Calculated properties

Formula, Space group, Case, Theory, Remark, Result, observed
MnZr24W7N48, Cm, -, r²SCAN, -, atomic volume 12 Å³/atom, -
Cs₂TiTe₃O₁₂, "R-3m, #166", -, DD-RSH-CAM with spin-orbit coupling, -, calculated band-gap energy 4.9 eV, -
CuTaO₃, "C2/m, #12", -, r2SCAN0, -, atomic volume 14 Å³/atom, -
(1 1 0)-oriented SrCuSn₂ surface, "Cmcm, #63", -, r²SCAN, "on (110), next to Sn and Sr", energy barrier for H₂ dissociation from the molecularly adsorbed state (r²SCAN) 0.54 eV; H₂ dissociation barrier starting from the gas-phase molecule at the r2SCAN level 0.447 eV; final-state energy for H₂ dissociation onto adjacent sites (r2SCAN) 0.34 eV; ETS for H₂ dissociation in r2SCAN 0.45 eV, -
CsK₂Sb, "Fm-3m, #225", -, r2SCAN+rVV10, -, shear modulus 11 GPa; Young's modulus E 27 GPa, -
(0 0 1)-oriented GaS₂ surface, "P-1, #2", -, r2SCAN+rVV10, -, surface formation energy 0.3 J/m^2, -
ilmenite LiNbO₃, -, no spin, r2SCAN+rVV10, -, density 4.48 g/cm3; E_coh per atom 6.19 eV per atom, "LiNbO3 (trigonal 3m, R3c): density 4.64 g/cm³ (single crystal)"
Cu₂ZnGeTe₂S₂, "C2, #5", -, HSE06+D3, -, ΔHf -0.4 eV per atom, -
SrWN₃, "P1, #1", -, r²SCAN, -, bulk elastic modulus 114 GPa, -
(1 1 4)-oriented ScTe₂ surface, "Immm, #71", -, r2SCAN+rVV10, -, surface formation energy 0.5 J/m^2, -
TiAg₃, "P4/nmm, #129", -, PBEsol, -, shear modulus 41 GPa; Young's modulus E 112 GPa, -
(1 2 0)-oriented KMnPO₄·H₂O surface, "Pmn2₁, #31", -, r2SCAN+U, -, surface formation energy 0.5 J/m^2, -
BiPd₂Te₂, "P6₃/mmc, #194", -, r2SCAN+rVV10, -, shear modulus 22 GPa; Young's modulus E 59 GPa, -
AcSn₅, "P6/mmm, #191", -, r²SCAN, -, shear modulus 13 GPa; Young's modulus E 37 GPa, -
KAuO, "I4/mmm, #139", -, r²SCAN, -, density 6.44 g/cm3; signed distance to the hull of all other phases (positive above) -57 meV per atom; E_coh per atom 3.33 eV per atom, -
rock-salt YS, Fm-3m, interstitial He, r²SCAN, -, net spin moment change of the simulation cell after inserting one helium atom 0.00 Bohr magnetons, -
Mn3Co4Si, Im-3m, -, r²SCAN, -, density 7.96 g/cm3; signed distance to the hull of all other phases (positive above) 54 meV per atom; E_coh per atom 4.43 eV per atom; electronic DOS g(EF) 0.43 per eV per atom, -
Mn3Zn11, Immm, (010) surface, r²SCAN, "on the first side of (010), nearest to Zn", energy barrier for H₂O dissociation from the molecularly adsorbed state (r²SCAN) 0.82 eV; H₂O dissociation barrier starting from the gas-phase molecule at the r2SCAN level 0.45 eV; ETS for H₂O dissociation in r2SCAN 0.447 eV, -
ZrNi₃P₂, "C2/m, #12", -, r²SCAN, -, density 7.27 g/cm3; signed distance to the hull of all other phases (positive above) 47 meV per atom; E_coh per atom 5.32 eV per atom; electronic DOS g(EF) 0.48 per eV per atom, -
CuCrO4, Cmcm, (011) surface, PBEsol, -, surface formation energy 0.3 J/m^2, -
(0 0 1)-oriented Ba₈Sr₇CdTi₁₆O₄₈ surface, "I4mm, #107", another cut, r²SCAN, may be polar, surface formation energy 1.1 J/m^2, -
ZrTaCu, "P4/nmm, #129", -, r²SCAN, -, ΔHf 0.0 eV per atom, -
(3 3 2)-oriented Th₂Al surface, "I4/mcm, #140", -, r2SCAN+rVV10, -, surface formation energy 1.5 J/m^2, -
EuBN, "Cmcm, #63", -, r²SCAN, -, density 7.40 g/cm3; signed distance to the hull of all other phases (positive above) 18 meV per atom; E_coh per atom 5.47 eV per atom; electronic DOS g(EF) 0.56 per eV per atom, -